Zn_Ge substitutional impurity in free-standing monolayer GeS with a puckered honeycomb lattice by r2SCAN+rVV10 (remark: an unsure charge correction; such values missed their lab check) -> (−1/−2) level relative to the valence band maximum 2.50 eV, (−1/−2) level's depth below the conduction band minimum -0.52 eV, position of the -1/-2 defect transition level relative to E_vac -2.84 eV
HfO4Zr (Cmmm, No. 65), substitutional B on the Zr site (B_Zr) by r2SCAN with HSE06 band edges + a polaron self-interaction correction (remark: the host's gap may be too narrow; the carriers probably lie mostly on the host's atoms; this method missed its lab check) -> (+3/0) level relative to the valence band maximum 0.89 eV, (+3/0) level's depth below the conduction band minimum 4.41 eV, (0/−1) level relative to the valence band maximum 1.02 eV, (0/−1) level's depth below the conduction band minimum 4.27 eV
S-substitutional Cl in freestanding ML 1T-ZrS2 by dielectric-dependent range-separated hybrid r2SCAN (remark: a shallow level, mostly set by the cell's size; depends on the cell's size; such values missed their lab check) -> (+1/0) level relative to the valence band maximum 2.21 eV, (+1/0) level's depth below the conduction band minimum 0.65 eV, position of the +1/0 defect transition level relative to E_vac -5.30 eV
zincblende CSi, C vacancy (V_C), energetically preferred configuration in each charge state by DFT-r2SCAN (remark: not checked against measurements) -> (+2/+1) level relative to the valence band maximum 1.29 eV, pressure coefficient of the energy separation from the VBM up to the (+2/+1) level -6 meV/GPa, pressure dependence of the (+2/+1) level depth below EC, d(EC − ET)/dP 3 meV/GPa
GaInO4Zn (R3m, No. 160), substitutional La on the Zn site (La_Zn) by r2SCAN with HSE06 band edges + a hydrogenic model with r2SCAN's band mass (remark: less sure for a partly filled d or f shell; the host's gap may be too narrow; this method missed its lab check) -> (+1/0) level relative to the valence band maximum 3.00 eV, (+1/0) level's depth below the conduction band minimum 0.03 eV
macedonite (O3PbTi), substitutional Cu on the Ti site (Cu_Ti) by DFT-HSE06 (remark: less sure for a partly filled d or f shell; the host's gap is unsure; this method missed its lab check) -> (−1/−2) level relative to the valence band maximum 0.20 eV, (−1/−2) level's depth below the conduction band minimum 2.94 eV, (−2/−3) level relative to the valence band maximum 2.31 eV, (−2/−3) level's depth below the conduction band minimum 0.84 eV
Fe on W's site in free-standing monolayer 2H-WS2 by r2SCAN+rVV10 (remark: such values missed their lab check) -> (+1/0) level relative to the valence band maximum 0.27 eV, (+1/0) level's depth below the conduction band minimum 1.70 eV, position of the +1/0 defect transition level relative to E_vac -5.68 eV, (0/−1) level relative to the valence band maximum 1.32 eV, (0/−1) level's depth below the conduction band minimum 0.65 eV, position of the 0/-1 defect transition level relative to E_vac -4.63 eV
hexagonal La2O3 (P-3m1, No. 164), interstitial Pd (Pd_i) by G₀W₀@r2SCAN + r2SCAN relaxation energies (remark: a lower state may be missing; less sure for a partly filled d or f shell; r2SCAN misplaces the host's 4f levels; a charge may not be stable; the host's gap may be too narrow; not converged with the cell's size; not checked against measurements) -> (+3/+2) level relative to the valence band maximum 0.95 eV
AlSb (F-43m, No. 216), interstitial Fe (Fe_i) by DD-RSH-CAM (remark: a lower state may be missing; spin-orbit coupling matters here, and is left out; less sure for a partly filled d or f shell; this method missed its lab check) -> (+1/0) level relative to the valence band maximum 1.36 eV, (+1/0) level's depth below the conduction band minimum 0.43 eV
rutile TiO2 (P42/mnm), Ag on Ti's site by r2SCAN with HSE06 band edges (remark: less sure for a partly filled d or f shell; a charge may not be stable; the host's gap is unsure) -> (+1/0) level relative to the valence band maximum 0.79 eV, (+1/0) level's depth below the conduction band minimum 2.59 eV, (0/−1) level relative to the valence band maximum 0.99 eV, (0/−1) level's depth below the conduction band minimum 2.39 eV
rutile F2Mg (P42/mnm, No. 136), interstitial C (C_i) by DD-RSH-CAM (remark: a lower state may be missing; the host's gap may be too wide; this method missed its lab check) -> (+4/+2) level relative to the valence band maximum 5.77 eV, (+4/+2) level's depth below the conduction band minimum 8.44 eV, (+2/0) level relative to the valence band maximum 8.30 eV, (+2/0) level's depth below the conduction band minimum 5.91 eV, (0/−1) level relative to the valence band maximum 10.67 eV, (0/−1) level's depth below the conduction band minimum 3.54 eV
As2Se3 (C2/m, No. 12), substitutional P on the Se site (P_Se), Wyckoff letter i, multiplicity 4, bonded to 3 As, mean bond length 2.64 Å by r2SCAN+rVV10 with HSE06 band edges (remark: this method missed its lab check) -> (+1/−1) level relative to the valence band maximum 0.16 eV, (+1/−1) level's depth below the conduction band minimum 0.90 eV
in-layer Se_int in 2H-WSe2 (free-standing monolayer, εxx = εyy = +2%) by DFT-HSE06 (remark: the same atoms are lower as another defect; such values missed their lab check) -> (+1/0) level relative to the valence band maximum 0.59 eV, (+1/0) level's depth below the conduction band minimum 1.20 eV, position of the +1/0 defect transition level relative to E_vac -4.97 eV, (0/−1) level relative to the valence band maximum 1.80 eV, (0/−1) level's depth below the conduction band minimum -0.01 eV, position of the 0/-1 defect transition level relative to E_vac -3.76 eV
a vacancy of Mo beside an adatom of H in free-standing monolayer 2H-MoS2 by r2SCAN+rVV10 (remark: such values missed their lab check) -> (+1/0) level relative to the valence band maximum 0.13 eV, (+1/0) level's depth below the conduction band minimum 1.64 eV, position of the +1/0 defect transition level relative to E_vac -6.03 eV, (0/−1) level relative to the valence band maximum 1.08 eV, (0/−1) level's depth below the conduction band minimum 0.68 eV, position of the 0/-1 defect transition level relative to E_vac -5.08 eV
Cu2O (Pn-3m, No. 224), interstitial H (H_i) by r2SCAN with HSE06 band edges (remark: spin-orbit coupling matters here, and is left out; the carriers probably lie mostly on the host's atoms) -> (+1/0) level relative to the valence band maximum 0.89 eV, (+1/0) level's depth below the conduction band minimum 1.15 eV, (0/−1) level relative to the valence band maximum 1.65 eV, (0/−1) level's depth below the conduction band minimum 0.38 eV
Sn on B's site beside Cl on N's site in free-standing monolayer h-BN by dielectric-dependent range-separated hybrid r2SCAN (remark: such values missed their lab check) -> (+1/0) level relative to the valence band maximum 2.43 eV, position of the +1/0 defect transition level relative to E_vac -5.42 eV, (0/−1) level relative to the valence band maximum 4.88 eV, position of the 0/-1 defect transition level relative to E_vac -2.97 eV